## InGaZnO4 (amorphous, low density, 5.53 g/cm³), O atom (neighbours Ga at 1.85 Å (which has 4 O), Zn at 1.93 Å (4 O), In at 2.11 Å (5 O), Zn at 2.41 Å (5 O)), defect-free, quenched sample 2
r²SCAN results
remark: not checked against measurements; a learned potential made the glass
initial-state O 1s binding-energy shift (relative to its element's mean in the defect-free film): -0.07 eV